DFT results

PBE0-D3(BJ)//ωB97X-D3(BJ) gives gaseous AlH(vinyl) (name: hydrido(vinyl)aluminium) (remark: not checked against measurements) an ionisation energy (vertical) of 7.50 eV, an adiabatic IE of 6.72 eV, a vertical first electron affinity of 0.56 eV, an electron affinity (adiabatic) of 0.98 eV and a vertical detachment energy of the anion of 1.28 eV.
harmonic transition-state theory on RPBE//rev-vdW-DF2 predicts that the reaction Ti(cyclo[CCHCHCHCH])(CH3)2(Cp)* → Ti(CH3)2(Cp)* + cyclo[CCHCHCHCH]* on N/Ti-terminated TiN(100) (remark: a lower minimum than the products' lies just after the saddle; only an estimate, as no saddle converged) has a base-10 logarithm of the per-site reverse rate constant in s⁻¹ at 300 °C and unit coverages of 9.0.